DFT results

At the PBE level, rhombohedral HfZr₄O₁₀ (R3̄m) (P = 6 GPa) shows a relative volume variation of -2.358 %. At the PBE+D3(BJ) level, trigonal W₂S₃Se (P3m1) (P = 1.5 GPa) shows a relative volume variation of -2.514 %. At the PBEsol level, tetragonal CoNi₃Al₄ (P4/mmm) (P = 3 GPa) shows a relative volume variation of -1.617 %. At the r2SCAN level, trigonal Sn₃Si₅C₄Ge₄ (P3m1) (P = 5 GPa) shows a relative volume variation of -4.485 %.